Formula & Symmetry & Case & Functional & Remark & Result \\
\hline
trigonal W3MoSe4Te4 & P3m1, no. 156 & (0001) biaxial strain, ε = -2% & rev-vdW-DF2 & - & energy relative to the unstrained cell 11.65 meV/atom; mean in-plane stress, positive in tension -4.007 GPa \\
monoclinic InAl5N6 & Cm, no. 8 & (100) biaxial strain, ε = +1.2% & DFT (PBEsol) & - & energy relative to the unstrained cell 3.320 meV/atom; mean in-plane stress, positive in tension 4.023 GPa \\
tetragonal Ba2RuTaO6 & P4/mmm, no. 123 & (001) biaxial strain, ε = +2% & PET-OMat-S (machine-learned potential) & - & energy relative to the unstrained cell 11.59 meV/atom; mean in-plane stress, positive in tension 6.519 GPa \\
Janus SnSSe & P3m1 & +1.5% biaxial strain in the (0001) plane & PBE+D3(BJ) & - & energy relative to the unstrained cell 4.103 meV/atom; mean in-plane stress, positive in tension 1.787 GPa \\
trigonal MgZn4O5 & P3m1, no. 156 & (0001) biaxial strain, ε = +0.5% & rigid-ion Morse (force field) & - & energy relative to the unstrained cell 0.309 meV/atom; mean in-plane stress, positive in tension 0.835 GPa \\
monoclinic HfSnSe3Te & Cm, no. 8 & (100) biaxial strain, ε = +3% & PBE+D3(BJ) & doubtful & energy relative to the unstrained cell 12.92 meV/atom \\
rhombohedral LaLuAl2O6 & R32, no. 155 & (0001) biaxial strain, ε = +2.4% & r2SCAN meta-GGA & doubtful & energy relative to the unstrained cell 17.25 meV/atom \\
In2O3 & P3121 & -1% biaxial strain in the (11-20) plane & DFT (PBEsol) & - & energy relative to the unstrained cell 2.169 meV/atom; mean in-plane stress, positive in tension -2.609 GPa \\